Crystal & Theory & Shortest C–Al bond length between adsorbate and surface [angstrom] & Shortest C–Ru bond length between adsorbate and surface [angstrom] & Longest C-C bond length in the adsorbate [angstrom] & Length of the C–H bond in the adsorbed state [angstrom] \\
\hline
CCHCHCC adsorbed on Al-terminated RuAl(100) & rev-vdW-DF2 & 1.94 & 2.36 & 1.48 & 1.10 \\